Calculated properties

| compound | space group | system | method | result |
|---|---|---|---|---|
| tetragonal Nb$_2$Co$_2$Ir | P4/mbm, #127 | 193Ir nuclear gamma resonance (NGR) spectrum | DFT-r2SCAN | Ir quadrupole splitting 2.59 mm/s; V$_{zz}$ at the Ir nucleus 16.8 ×10²¹ V/m²; η$_Q$(Ir) 0.00 |
| monoclinic NaAuP$_2$ | C2/c, #15 | 197Au nuclear gamma resonance (NGR) spectrum | DFT-r2SCAN | Au quadrupole splitting -7.54 mm/s; V$_{zz}$ at the Au nucleus -71.0 ×10²¹ V/m²; η$_Q$(Au) 0.11 |
| Ca2IrAl | R3m | 193Ir Mössbauer spectrum | r²SCAN+rVV10 | Ir quadrupole splitting 0.81 mm/s; V$_{zz}$ at the Ir nucleus 5.28 ×10²¹ V/m²; η$_Q$(Ir) 0.00 |
| Hf2IrZn | P4/mmm | 193Ir Mössbauer spectrum | DFT-r2SCAN | Ir quadrupole splitting -2.51 mm/s; V$_{zz}$ at the Ir nucleus -16.3 ×10²¹ V/m²; η$_Q$(Ir) 0.00 |